Simulation summary

rock-salt HgTe (r2SCAN structure) was studied in r2SCAN with spin–orbit coupling (remark: without dispersion, so weakly bound layers or chains may lie too far apart; the lattice has imaginary phonons at 295 K in one or more functionals), where its ⟨v_F⟩ equals 9.23 ×10⁵ m/s.

Within r2SCAN with spin–orbit coupling, Chevrel-phase Mo3Se4 (r2SCAN structure) is found to have a ⟨v_F⟩ of 1.35 ×10⁵ m/s.

Within r2SCAN with spin–orbit coupling, Al13Os4 (C2/m) (r2SCAN structure, axes b < c < a) is found to have a ⟨v_F⟩ of 4.71 ×10⁵ m/s.

Pb3Lu5 (P6_3/mcm) (r2SCAN structure) was studied in DFT (PBEsol), where its ⟨v_F⟩ equals 2.91 ×10⁵ m/s.